{"formula": "Ga occupying a single Ru vacancy in CsCl-type RuSi, 0.2 Å below the mixed Ru–Si termination of the (110) surface", "xc": "rev-vdW-DF2", "remark": "this method missed its lab check on pure metals", "reaction energy of Ga-for-Ru substitution by GaH₃ gas, with 3/2 H₂(g) and solid Ru as by-products [eV]": -0.44, "solute segregation energy (zero at the corresponding site 4.2 Å deep, negative where this site is more stable) [eV]": -2.12}